Computed values

hafnium zirconate (HfZrO4) [#2], Sr-for-Hf substitution (Sr_Hf), chemically ordered alloy; HSE06 hybrid DFT (remark: a further charge may be stable); lowest stable charge state q -2 e
cubic Ga3AlP4 [#215], Pt-for-Ga substitution (Pt_Ga), chemically ordered alloy; DD-RSH-CAM (remark: a charge may not be stable); lowest stable charge state q -3 e
alpha-aluminium trifluoride, Cr at an interstitial site (Cr_i); r2SCAN with HSE06 band edges (remark: a lower state may be missing; the guest may have taken a host atom's site; a further charge may be stable); lowest stable charge state q -1 e
tetragonal hafnium(IV) silicate (HfSiO4) [#141], Pd-for-Si substitution (Pd_Si); DD-RSH-CAM; lowest stable charge state q -4 e